Computed values

transition-state theory on optB88-vdW//r2SCAN+rVV10 run on OH-terminated amorphous HfO2 (6.7 OH nm⁻²), reaction [C2H3O2]* + HfCl4 → Cl* + [C2H3O2]HfCl3* at a full inhibitor layer of acetic acid (bound by AcOH + OH* → C2H3O2* + H2O; 6.7 per nm²), less one molecule per cell,, 1.19 nm² supercell, gas pressure 10 Pa (remark: not checked against measurements; an unconfirmed saddle; in the adsorbed product the ligand only bridges to the surface; one patch of a glass that a learned potential made; with estimated vibrations) finished: common logarithm of the rate coefficient for the reverse process (per second) at 250 °C = 2.1
transition-state theory on rev-vdW-DF2//r2SCAN+rVV10 run on clean (110) facet of W, reaction Mo(PhEt)2 → C16H19Mo* + H* (by C-H scission; Mo(PhEt)2 = bis(ethylbenzene)molybdenum) at a full inhibitor layer of bis(dimethylamino)dimethylsilane (bound by SiMe2(NMe2)2 → SiC4H12N* + C2H6N*; 1.3 per nm²), less one molecule per cell,, 1.48 nm² supercell, gas pressure 10 Pa (remark: not checked against measurements; with estimated vibrations) finished: common logarithm of the rate coefficient for the reverse process (per second) at 250 °C = 3.7
transition-state theory on r2SCAN+rVV10 run on wurtzite CoO(0001) with 5.7 bridging OH per nm² (a model of cobalt's native oxide), reaction C5H7O2* + H2O → Hacac + OH* at a full inhibitor layer of acetylacetone (enol) (bound by Hacac + OH* → C5H7O2* + H2O; 2.8 per nm²), 1.40 nm² cell, gas at 10 Pa (remark: this method missed its lab check on layers' densities and losses; a higher saddle may lie on the way; a lower path may exist; the saddle may be that of another motion) finished: common logarithm of the rate coefficient for the reverse process (per second) at 250 °C = 12.4, log10 of the probability of reaction per gas-surface collision at 250 °C = -9.8
transition-state theory on rev-vdW-DF2//r2SCAN+rVV10 run on amorphous Al2O3 with 7.2 OH per nm², reaction OH* + HCOOH → O2CH* + H2O, 1.11 nm² cell, gas at 10 Pa (remark: this method missed its lab check on sticking probabilities; one patch of a glass that a learned potential made; the slab has a lower form; with estimated vibrations) finished: common logarithm of the rate coefficient for the reverse process (per second) at 250 °C = 12.0, log10 of the probability of reaction per gas-surface collision at 250 °C = -1.0
transition-state theory on r2SCAN+rVV10 run on pristine TiN(100), reaction MoOCl4 → MoOCl3* + Cl* at a full inhibitor layer of butanethiol (bound by BuSH → C4H9S* + ½ H2; 5.6 per nm²), less one molecule per cell,, 1.78 nm² supercell, gas pressure 10 Pa (remark: not checked against measurements; from a constrained structure, not a true saddle; other bonds change too; the inhibitors move aside, over an unknown barrier; the reference layer relaxed to a lower form; the top may be a constrained point on the way into the layer; with estimated vibrations) finished: common logarithm of the rate coefficient for the reverse process (per second) at 400 °C = 6.7
transition-state theory on ωB97M-V//r2SCAN+rVV10 run on amorphous SiO2 with 4.1 OH per nm², reaction [C2F3O2]* + Hf(NMe2)4 → NMe2* + [C2F3O2]Hf(NMe2)3 (Hf(NMe2)4 = tetrakis(dimethylamido)hafnium) at a full inhibitor layer of CF3COOH (bound by CF3COOH + OH* → C2O2F3* + H2O; 3.4 per nm²), 1.45 nm² cell, gas at 10 Pa (remark: not checked against measurements; a higher saddle may lie on the way; from a constrained structure, not a true saddle; one patch of a glass that a learned potential made; the by-product is still bonded; the slab has a lower form; with estimated vibrations) finished: common logarithm of the rate coefficient for the reverse process (per second) at 250 °C = 6.8
transition-state theory on rev-vdW-DF2//r2SCAN+rVV10 run on bare Ru(0001), reaction [C2H3O2]* + TiCl4 → Cl* + [C2H3O2]TiCl3* at a full inhibitor layer of acetic acid (bound by AcOH → C2H3O2* + ½ H2; 7.6 per nm²), 1.57 nm² cell, gas at 10 Pa (remark: not checked against measurements; a chelated product may be lower; a product has no bond to the surface, and might desorb; with estimated vibrations) finished: common logarithm of the rate coefficient for the reverse process (per second) at 250 °C = -11.8
transition-state theory on optB88-vdW//r2SCAN+rVV10 run on a-Si3N4 slab terminated by NH2 (4.3 nm⁻²) and NH (4.3 nm⁻²), reaction N-H* + Hf(MeCp)2Me2 → N-Hf(MeCp)2Me* + CH4 (Hf(MeCp)2Me2 = dimethylbis(methylcyclopentadienyl)hafnium) at a full inhibitor layer of acetylacetone (enol) (bound by Hacac + NH2* → C5H7O2* + NH3; 3.4 per nm²), less one molecule per cell,, 1.16 nm² supercell, gas pressure 10 Pa (remark: not checked against measurements; a spectator ligand has slipped on or left its metal; its edge-sharing tetrahedra may be unusually reactive; one patch of a glass that a learned potential made; the slab has a lower form; with estimated vibrations) finished: common logarithm of the rate coefficient for the reverse process (per second) at 250 °C = 5.3
transition-state theory on optB88-vdW//r2SCAN+rVV10 run on bare Mo(110), reaction Mo(PhEt)2 → C16H19Mo* + H* (by C-H scission; Mo(PhEt)2 = bis(ethylbenzene)molybdenum) at a full inhibitor layer of aniline (bound by aniline → C6H6N* + ½ H2; 2.6 per nm²), 1.54 nm² cell, gas at 10 Pa (remark: not checked against measurements; a spectator ligand has slipped on or left its metal; an unconfirmed saddle; other bonds change too; the inhibitors move aside, over an unknown barrier; with estimated vibrations) finished: common logarithm of the rate coefficient for the reverse process (per second) at 250 °C = -3.2
transition-state theory on r2SCAN+rVV10 run on clean (111) facet of Cu, reaction C2H3O2* + H2O → AcOH + OH* at a full inhibitor layer of acetic acid (bound by AcOH → C2H3O2* + ½ H2; 6.7 per nm²), 1.48 nm² supercell, gas pressure 10 Pa (remark: this method missed its lab check on layers' densities and losses) finished: common logarithm of the rate coefficient for the reverse process (per second) at 250 °C = 8.9, Arrhenius activation energy for desorption of the gaseous product at 250 °C = 1.07 eV, log10 of the prefactor of desorption of the gaseous product in s⁻¹ at 250 °C = 18.9, decadic logarithm of the rate constant for release of the gaseous product from the surface in s⁻¹ at 250 °C = 8.6, log10 of the probability of reaction per gas-surface collision at 250 °C = -4.8